First-principles data

breaking of the silicon-oxygen (Si-O) bond of the SiGe model cluster SiH₂(GeH₃)-OH by OH⁻ in water, associative attack at 1 molar etchant, with 3 more water molecules included explicitly / ωB97M-V/SMD//B3LYP-D4 (remark: this method missed its lab check) / Gibbs free energy barrier at 25 °C (largest rise from the reactants or any preceding minimum): 55.7 kJ mol⁻¹ / log10(k_Eyring/s⁻¹) per bond at 25 °C with 1 mol/L etchant: 3.0 / log_10 of the per-bond second-order Eyring rate constant (M⁻¹ s⁻¹) at 25 °C in the dilute limit: 5.2
wet-etch reaction in which aqueous OH⁻ breaks the Ge-Ge bond of germanium modeled as a Ge(OH)F₂-GeH₃ cluster, associative attack at 1 molar etchant, with 3 more water molecules included explicitly / PBE0-D3(BJ)/SMD//B3LYP-D4 (remark: this method missed its lab check; ωB97M-V's barriers for Ge and SiGe are far above those from measured etch rates) / Gibbs free energy barrier at 25 °C (largest rise from the reactants or any preceding minimum): 120.6 kJ mol⁻¹ / log10(k_Eyring/s⁻¹) per bond at 25 °C with 1 mol/L etchant: -8.3
reaction in which the F⁻ anion splits the Si–O bond of SiF₃–OHf(OH)₃ (a cluster model of hafnium silicate) in water, associative attack at 1 molar etchant, with 3 more water molecules included explicitly / r2SCAN-D4/SMD//B3LYP-D4 (remark: this method missed its lab check; the metal has fewer neighbors than in many solids, so may react far more easily than its film; the metal may hold too few waters; forms with a further bridge, which can be much lower, were left out) / Gibbs free energy barrier at 25 °C (largest rise from the reactants or any preceding minimum): 38.3 kJ mol⁻¹ / log10(k_Eyring/s⁻¹) per bond at 25 °C with 1 mol/L etchant: 6.1
aqueous-phase F⁻ attack that cleaves the Si–N bond of the SiN_x model cluster Si(NH₂)₂(OH)-NHSiH₃, associative attack at 1 molar etchant, with 6 more water molecules included explicitly / r2SCAN-D4/SMD//B3LYP-D4 (remark: this method missed its lab check; ωB97M-V's Si-N barriers are far below those from measured etch rates) / Gibbs free energy barrier at 25 °C (largest rise from the reactants or any preceding minimum): 43.3 kJ mol⁻¹ / log10(k_Eyring/s⁻¹) per bond at 25 °C with 1 mol/L etchant: 5.2
the aqueous cleavage of the B-O bond of B(OH)2-OSi(OH)3 (a cluster model of borosilicate glass) by HF, 6 further explicit waters, etchant at 1 mol/L, associative path / r2SCAN-D4/SMD//B3LYP-D4 (remark: this method missed its lab check) / Gibbs free energy barrier at 25 °C (largest rise from the reactants or any preceding minimum): 32.3 kJ mol⁻¹ / log10(k_Eyring/s⁻¹) per bond at 25 °C with 1 mol/L etchant: 7.1
Ge-N bond-breaking reaction in wet etching of an oxidized germanium nitride surface (modeled as the cluster GeF₃-NH₂) by aqueous HCl, 3 extra explicit H2O, [preassociated etchant] = 1 M, associative alternative to the lowest-energy path found / ωB97M-V/SMD//B3LYP-D4 (remark: this method missed its lab check) / Gibbs free energy barrier at 25 °C (largest rise from the reactants or any preceding minimum): 85.8 kJ mol⁻¹
aqueous cleavage of the Si-O bond of Si(OH)3-OH by water (helped by NH4⁺), plus 3 explicit H2O, etchant conc. 1 M, proceeding associatively on a path other than the lowest found / LC-ωPBE-D3(BJ)/SMD//B3LYP-D4 (remark: this method missed its lab check) / Gibbs free energy barrier at 25 °C (largest rise from the reactants or any preceding minimum): 89.4 kJ mol⁻¹
acid hydrolysis reaction of SiF₃-OZr(OH)₃ with H₃O⁺ (aqueous Si–O cleavage, Zr silicate cluster model), associative attack at 1 molar etchant, with 3 more water molecules included explicitly / LC-ωPBE-D3(BJ)/SMD//B3LYP-D4 (remark: this method missed its lab check; the metal has fewer neighbors than in many solids, so may react far more easily than its film; the metal may hold too few waters; forms with a further bridge, which can be much lower, were left out) / Gibbs free energy barrier at 25 °C (largest rise from the reactants or any preceding minimum): 51.7 kJ mol⁻¹ / log10(k_Eyring/s⁻¹) per bond at 25 °C with 1 mol/L etchant: 3.7
aqueous silicon–silicon bond oxidation in the Si(OH)₃–SiH(SiH₃)₂ cluster model of Si with peracetic acid as the oxidizer, 3 more waters included explicitly, 1 mol dm⁻³ etchant, oxidation proceeds stepwise / ωB97M-V/C-PCM//B3LYP-D4 (remark: this method missed its lab check) / Gibbs free energy barrier at 25 °C (largest rise from the reactants or any preceding minimum): 76.3 kJ mol⁻¹ / log10(k_Eyring/s⁻¹) per bond at 25 °C with 1 mol/L etchant: -0.6
the aqueous cleavage of the Si-O bond of Si(OH)3-OB(OH)2 (a cluster model of borosilicate glass) by two HF, 3 further explicit waters, etchant at 1 mol/L, its parts already together, an alternative to the lowest path found, associative path / ωB97M-V/SMD//B3LYP-D4 (remark: this method missed its lab check) / Gibbs free energy barrier at 25 °C (largest rise from the reactants or any preceding minimum): 58.6 kJ mol⁻¹
cleavage of the Si–N bond in the silicon nitride model cluster Si(NHSiH₃)(OH)₂-NHSiH₃ by aqueous HF₂⁻ in the presence of NH₄⁺, reactants plus 3 explicit H2O, preformed etchant complex conc. 1 M, associative mechanism / ωB97M-V/SMD//B3LYP-D4 (remark: this method missed its lab check; ωB97M-V's Si-N barriers are far below those from measured etch rates) / Gibbs free energy barrier at 25 °C (largest rise from the reactants or any preceding minimum): 48.8 kJ mol⁻¹ / common logarithm of the transition-state theory (TST) rate per bond per second with 1 molar pre-associated etchant at 25 °C: 4.2
H₂PO₄⁻-mediated Si–N bond breaking in the Si(NHSiH₃)F₂-NHSiH₃ cluster model of silicon nitride in water, associative attack at 1 molar etchant, with 3 more water molecules included explicitly / r2SCAN-D4/SMD//B3LYP-D4 (remark: this method missed its lab check; ωB97M-V's Si-N barriers are far below those from measured etch rates) / Gibbs free energy barrier at 25 °C (largest rise from the reactants or any preceding minimum): 35.8 kJ mol⁻¹ / log10(k_Eyring/s⁻¹) per bond at 25 °C with 1 mol/L etchant: 6.5
Sc–N bond breaking in ScF₂(H₂O)-NHSc(OH)₂(H₂O) (ScN model cluster) by H₂O₂(aq) with its O–O bond retained, 3 additional explicit H₂O, etchant at 1 mol L⁻¹, path starting with binding of the new group at the metal center / LC-ωPBE-D3(BJ)/SMD//B3LYP-D4 (remark: this method missed its lab check; the metal has fewer neighbors than in many solids, so may react far more easily than its film; the metal may hold too few waters; ωB97M-V's barriers on metals are below measured ones; forms with a further bridge, which can be much lower, were left out) / Gibbs free energy barrier at 25 °C (largest rise from the reactants or any preceding minimum): 43.9 kJ mol⁻¹ / log10(k_Eyring/s⁻¹) per bond at 25 °C with 1 mol/L etchant: 5.1
the aqueous cleavage of the In-As bond of In(OH)2(H2O)-AsH2 (a cluster model of InAs) by HF, no further explicit waters, etchant at 1 mol/L, a path on which the metal first binds the new group / LC-ωPBE-D3(BJ)/SMD//B3LYP-D4 (remark: this method missed its lab check; the metal has fewer neighbors than in many solids, so may react far more easily than its film; the metal may hold too few waters; ωB97M-V's barriers on metals are below measured ones) / ΔG‡ at 25 °C (maximum rise in G from the reactants or any prior on- or off-path minimum): 98.3 kJ mol⁻¹ / log10(k_Eyring/s⁻¹) per bond at 25 °C with 1 mol/L etchant: -4.4
the aqueous cleavage of the Ge-O bond of GeF3-OSi(OH)3 (a cluster model of a silicate of Ge) by H2O2 (keeping its O-O bond), 3 further explicit waters, etchant at 1 mol/L, associative path / ωB97M-V/C-PCM//B3LYP-D4 (remark: this method missed its lab check; counts from a minimum that may not be reached) / ΔG‡ at 25 °C (maximum rise in G from the reactants or any prior on- or off-path minimum): 49.1 kJ mol⁻¹ / log10(k_Eyring/s⁻¹) per bond at 25 °C with 1 mol/L etchant: 4.2
aqueous-phase scission of the gallium–phosphorus bond in Ga(OH)₂(H₂O)-PH₂ (a molecular model for GaP) by H₃PO₄, no additional explicit H2O molecules, 1 mol/L etchant, path in which the incoming group first binds to the metal / PBE0-D3(BJ)/SMD//B3LYP-D4 (remark: this method missed its lab check; the metal has fewer neighbors than in many solids, so may react far more easily than its film; the metal may hold too few waters; ωB97M-V's barriers on metals are below measured ones) / Gibbs free energy barrier at 25 °C (largest rise from the reactants or any preceding minimum): 49.0 kJ mol⁻¹ / log10(k_Eyring/s⁻¹) per bond at 25 °C with 1 mol/L etchant: 4.2